Calculated properties

Formula	Space group	Case	Theory	Remark	Result
TiN	Fm-3m	randomly distributed substitutional C on N sites, 5.8 defects per 100 lattice sites, i.e. 12% of the N sublattice	DFT-PBEsol	-	shortest distance from C to the nearest C 2.98 Å; shortest distance from C to the nearest N 2.96 Å; shortest distance from C to the nearest Ti 2.09 Å; shortest distance from N to the nearest N 2.96 Å; shortest distance from N to the nearest Ti 2.09 Å; shortest distance from Ti to the nearest Ti 2.94 Å
technetium–gold neutral-atom pair in isolation	-	energetically most favorable electronic state identified	scalar-relativistic r²SCAN	-	highest occupied orbital energy (1.5 Å apart) -4.25 eV; highest occupied orbital energy (1.6 Å apart) -4.26 eV; highest occupied orbital energy (1.8 Å apart) -3.50 eV; highest occupied orbital energy (2 Å apart) -4.06 eV; highest occupied orbital energy (2.2 Å apart) -4.34 eV
charge-compensated Tb-doped tetragonal Hf0.5Zr0.5O2 (P42/nmc) with Tb on 12.5% of cation sites and vacancies on 3.12% of O sites	-	no applied stress, one SQS realization with cell contents Hf14Zr14Tb4O62	DFT (LDA)	not checked against measurements; the tetragonal cell is distorted, and is tetragonal only on average; nearer to cubic than to tetragonal	mean optical permittivity 5.25
SnO2 (P42/mnm) with Ta on 4.17% of the Sn sites (1.1×10²¹ cm⁻³)	-	periodic array of neutral dopants, at the undoped r2SCAN lattice, no spin-orbit coupling	HSE06 on r²SCAN geometries	not checked against measurements	dopant scattering potential for electrons (rms matrix element times cell volume, between states 0.65 Å⁻¹ apart and 1.50 eV from the band edge) 72 eV Å³
the intermediate in the aqueous cleavage of the Ge-O bond of GeH3-OH by H3PO4	-	3 further explicit waters, etchant at 1 mol/L, associative path; at this point: adduct	B3LYP-D4/C-PCM	-	Ge-O distance (bond to the leaving group) 2.256 Å
Pca2_1 ZrO2:Ce (6.25% of cation sites) with the dopants placed in successive adjacent cation planes perpendicular to the polar phase's c axis	-	no external stress, supercell composition Zr30Ce2O64	r²SCAN+rVV10	-	lattice constant a 5.290 Å; lattice constant b 5.089 Å; lattice constant c 5.109 Å
low-density a-InGaZnO4 model with ρ = 4.75 g·cm⁻³	-	O atom (bonded to 2 In, 1 Ga and 1 Zn; 3.92 Å from the defect) at interstitial H (charge +1; as a hydroxyl; nearest metals Ga at 2.5 Å, Ga at 2.5 Å, Zn at 2.6 Å, In at 2.9 Å and In at 3.2 Å)	DFT-r2SCAN	not checked against measurements; a learned potential made the glass; the structure isn't a minimum in HSE06; without the cell's charged background, about 0.2 eV higher per unit of positive charge; with the core hole its sign may differ	initial-state O 1s binding-energy shift (relative to its element's mean in the defect-free film) 0.29 eV; initial-state O 1s binding-energy shift (relative to the same atom without the defect) 0.05 eV
diamond cubic Si	Fd-3m	Co(Si) defect, total spin moment of 2 μB in the -1 charge state and 3 μB in the -2 charge state	DFT-HSE06	such values missed their lab check	emission width at 0 K (hole capture at charge -2) 0.11 eV
amorphous SiO2 with 4.1 OH per 100 Å² of surface	-	reaction O-H* + RuCpEt(CO)2 → O-RuEt(CO)2* + CpH (RuCpEt(CO)2 = dicarbonyl(cyclopentadienyl)(ethyl)ruthenium) at a full inhibitor layer of (dimethylamino)trimethylsilane (bound by SiMe3(NMe2) + H* → SiC3H9* + C2H7N; 2.8 per nm²), lateral cell area: 1.45 nm²	optB88-vdW//r²SCAN+rVV10	not checked against measurements; one patch of a glass that a learned potential made; the slab has a lower form	reaction energy (from the separated reactants to the adsorbed products) 1.90 eV
bixbyite In2O3	Ia-3	interstitial O, net spin 0 μB at charge +2 and 1 μB at charge +1, in a metastable form at charge +2	DFT-r2SCAN	one vibration describes it poorly; one charge would lose its carrier to a band; from an extrapolated curve; such barriers missed their lab check, and real ones can be far lower	classical capture barrier from the configuration-coordinate curves (electron capture at charge +2) 0.19 eV
clean copper (111) surface	-	tricarbonyl(trimethylenemethane)ruthenium adsorbed on a full inhibitor layer of hexanethiol (bound by HexSH → C6H13S* + ½ H2; 6.1 per nm²), 1.48 nm² slab cell, gas phase at 10 Pa	transition-state theory on optB88-vdW//r²SCAN+rVV10	not checked against measurements; with estimated vibrations	log10 of the equilibrium fractional coverage by the intact molecule, ignoring reactions (250 °C) -10.9
C-substituted PtSi(011) (Si-terminated, one Si → C, site depth 1.9 Å)	-	b < a < c setting, C relaxes off-site	r²SCAN+rVV10 on rescaled rev-vdW-DF2 geometries	the same calculation in rev-vdW-DF2 missed its lab check on pure metals	substitution energy (C taken from gaseous CH4 minus 2 H2, Si returned to solid Si) 4.86 eV; segregation energy (from the like site 5.1 Å deep, negative if this site is favored) -0.31 eV
(-111) face of bare monoclinic HfO2	-	ordered monolayer of the thiol C11H25NS (R-SH → RS* + H*, R = 11-aminoundecyl, H* on a surface anion)	BEEF-vdW on rev-vdW-DF2 geometries	this kind of calculation missed its lab check; at one density or more, protons moved, so the layer isn't quite the equation's product	packing density with the lowest energy per molecule (out of 2.29 and 4.58) 2.29 molecules/nm²
an isolated pair of neutral Y and Rh atoms	-	lowest electronic state found	scalar-relativistic r²SCAN	-	energy of the next electron configuration found above the lowest (1.4 Å apart) 0.69 eV; energy of the next electron configuration found above the lowest (1.5 Å apart) 0.68 eV; energy of the next electron configuration found above the lowest (1.6 Å apart) 0.73 eV; energy of the next electron configuration found above the lowest (1.8 Å apart) 0.96 eV
oxidative addition IrCl(CO)2(g) + H2O(g) → IrH(OH)Cl(CO)2(g)	-	-	ωB97X-D3(BJ)	-	reaction entropy at 298 K and 1 bar -157.2 J/(mol K); zero-point contribution to the reaction enthalpy 5.6 kJ/mol
gas-phase dissociative ionization e⁻ + LaHEt2 → LaEt2 + H⁺ + 2 e⁻	-	-	ωB97M-V//ωB97X-D3(BJ)	not checked against measurements	thermochemical threshold energy at 0 K 16.57 eV